Simulation summary

compound, symmetry, method, remark, heat of formation [eV/atom], observed
Cu₃CdZn₂Te₆, "P3m1, trigonal", r²SCAN, -, -0.26, -
CdZn₄S₄Te, "R3m, rhombohedral", r²SCAN, -, -0.82, -
Ti₈Pb₃Ge, "Imm2, orthorhombic", r²SCAN+SOC, doubtful: it includes the strain energy of another functional's geometry, -0.23, -
CsNaTiO₃, "Cmcm, orthorhombic", HSE06, -, -2.50, -
VRuRhPt, "Pmmm, orthorhombic", PBEsol, -, -0.38, -
Ba₂Bi₂O₂Te₂S, "C2/m, monoclinic", LDA, doubtful: it includes the strain energy of another functional's geometry, -1.60, -
Mo₄Rh₃Pt, "Cmm2, orthorhombic", LDA, doubtful: it includes the strain energy of another functional's geometry, -0.28, -
Ca₂MoInN, "P4/mmm, tetragonal", r²SCAN, -, -0.47, -
LaLu₃O₆, "R3, rhombohedral", PBEsol, -, -3.53, -
Pt₅Rh, "P-62m, hexagonal", PET-OMat-S (machine-learned potential), -, 0.05, -
Sc2CO, R-3m, MACE-MPA-0 (machine-learned potential), -, -1.83, -
HfCoNiSi₃, "R3m, rhombohedral", r²SCAN, -, -0.48, -
SrTa₂O₆, "P-31m, trigonal", r²SCAN+D3(BJ), doubtful: it includes the strain energy of another functional's geometry, -3.27, -
HfYB₄, "Pmmm, orthorhombic", PBEsol, -, -0.84, -
SrMgPdZn, "R3m, rhombohedral", AM05, -, -0.37, -
CsAsN2, Fd-3m, PBEsol, -, 0.22, -
Y₃GaAlSb₅, "R3m, rhombohedral", HSE06, -, -0.51, -
Zr6Ti4ZnAg, I4/mmm, r²SCAN+rVV10, -, -0.02, -
HgAlPSe, "R3m, rhombohedral", LAK, doubtful: it includes the strain energy of another functional's geometry, -0.36, -
inverse Heusler Fe₂CoGe, -, AM05, -, -0.22, -
CaMgGe, "F-43m, cubic", PBEsol, -, -0.51, -
chalcopyrite CuInSe2, I-42d, r²SCAN, -, -0.56, formation enthalpy -200 kJ/mol
SrMgAg₂Si₂, "P-3m1, trigonal", r²SCAN+rVV10, -, -0.22, -
Pb₃Si₁₁, "I-4m2, tetragonal", PBEsol, -, 0.26, -